- elementary step CH3CH(CH3)OH* → CH3CH(CH3)O* + H* on Br-covered Mo(110) with 5.3 preadsorbed Br atoms per nm², 1.12 nm² cell: rev-vdW-DF2 (remark: this method missed its lab check on clean surfaces' barriers; any barrier to entering the layer is left out) ETS relative to the gas-phase reactant -0.32 eV